## Fe3 W1 Zr2 (R-3m)
PET-OMat-S (machine-learned potential) results
bulk modulus: 159 GPa